DFT results

ordered RbCuSe₀.₅Te₀.₅ (P6̄m2, no. 187) by HSEsol → calculated smallest direct gap 0.718 eV
HfNiPd (I4mm, no. 107) by PBEsol+DMFT → largest lasting moment of a d shell in the paramagnet 0.074 μB, largest instantaneous moment of a d shell 1.000 μB, mass enhancement of the quasiparticles 1.134
Ga6PAs5 (P3m1) by DFT (r2SCAN) → mean electron mass 0.14 electron masses
germanium dioxide (GeO₂) (Pna2₁, no. 33), uniaxial [100] strain of +1% by r2SCAN+rVV10 → energy relative to the unstrained cell 0.189 meV/atom, uniaxial stress, positive in tension 0.408 GPa
Ag₂O₇P₂ (C2/m, no. 12) by MACE-MPA-0 (machine-learned potential) → energy of formation -1.57 eV per atom
ordered Sn₀.₁₂₅Si₀.₈₇₅ (I4̄2m, no. 121), ε_biax = -1% in the (001) plane by DFT (PBEsol) → energy relative to the unstrained cell 2.072 meV/atom, mean in-plane stress, positive in tension -1.538 GPa
BaCuIn₃ (I4̄m2, no. 119) by hybrid DFT (HSE06) → density of states within about 0.2 eV of the Fermi level 0.367 states/eV per atom
AgLaPt₂Zn₂ (Cccm, no. 66), with the lattice vectors of LaAgPt₂Al₂ by DFT (PBEsol) → density of states within about 0.4 eV of the Fermi level 0.473 states/eV per atom
ordered Ba₀.₅Sr₀.₅SeO₃ (R3̄, no. 148) by DFT-LDA → energy of formation -2.05 eV per atom
ordered Ta₅Mo₀.₅W₀.₅ (P1̄, no. 2) by hybrid DFT (HSE06) → calculated band gap 0.00 eV
LiMgH3 (R3c), +2.25% shear strain between [11-20] and [1-100] by r2SCAN+D3(BJ) (remark: without LO-TO splitting) → top optical phonon 1457 cm⁻¹
FeB-type titanium monosilicide (Pnma, no. 62), ε_biax = +1% in the (001) plane by DFT (PBEsol) → volume 14.7 Å³ per atom
BeKP₂Rb₃ (R3m, no. 160) by PET-OMat-S (machine-learned potential) → shear modulus (Hill average) 7.53 GPa, Young's modulus (Hill average) 19.42 GPa, highest zone-centre vibration of the computed cell 836.6 cm⁻¹, energy of mixing from Rb4BeP2 and K4BeP2 in the R-3m structure 5.734 meV/atom, Poisson's ratio (Hill average) 0.289, longitudinal speed of sound in a polycrystal 3.238 km/s
GeI₆TlY (P312, no. 149) by DFT (r2SCAN) → volume 43.9 Å³ per atom
AgGaMg₂O₄ (I4̄2m, no. 121), +3.38% shear, axes [001] and [100] by hybrid DFT (HSE06) → lowest optical phonon at the zone centre (negative if imaginary) 90.86 cm⁻¹
L12 CrNi₃, uniaxial [001] strain of +2% by PBEsol+DMFT → largest lasting moment of a d shell in the paramagnet 2.726 μB, largest instantaneous moment of a d shell 3.219 μB
NbNi (P4/mmm, no. 123) by DFT (PBEsol) → energy of formation -0.17 eV per atom [experiment: NbNi (phase not stated): formation enthalpy -45.2 kJ/mol]
CuV (Pm3̄m, no. 221), with the lattice vectors of VRu by DFT (r2SCAN) → mean distance to the nearest neighbour 2.586 Å, mean distance from the Cu site to its 8 nearest neighbours 2.586 Å
ordered RhAsSe₀.₇₅S₀.₂₅ (R3, no. 146) by DFT (r2SCAN) → mean electron mass 0.45 electron masses
ordered AlSb₀.₂₅As₀.₇₅ (P2₁, no. 4) by DFT (r2SCAN) → density 4.184 g/cm³, mean distance to the nearest neighbour 2.459 Å, lattice constant a 7.119 Å, lattice constant b 7.117 Å, lattice constant c 7.120 Å, β of the conventional cell 90.09 °
ordered Mg₀.₂Cd₀.₂Zn₀.₆O (R3m, no. 160) by r2SCAN+D3(BJ) → energy of formation -1.76 eV per atom
Cu₃S₂Sn₂ (R3̄m, no. 166) by DFT (PBEsol) → density of states within about 0.2 eV of the Fermi level 0.435 states/eV per atom, shear modulus (Hill average) 24.51 GPa, Young's modulus (Hill average) 65.21 GPa, elastic constant C11 90.07 GPa, elastic constant C12 40.04 GPa, elastic constant C13 45.80 GPa
ordered HgSe₀.₈Te₀.₂ (R3m, no. 160), uniaxial [0001] strain of -2.4% by SevenNet-0 (machine-learned potential) → volume 31.8 Å³ per atom
Al₂GaTi (I4/mmm, no. 139), with the lattice vectors of ZrGaAl₂ by DFT (r2SCAN) → resistivity times mean free path, ρλ (in the basal plane) 14.55 10⁻¹⁶ Ω m², resistivity times mean free path, ρλ (along c) 16.96 10⁻¹⁶ Ω m²